DFT results

[GGA-PBEsol] beta-silver telluride: formation energy per atom = -0.04 eV per atom; vs experiment: formation enthalpy -36 kJ/mol (298.15 K)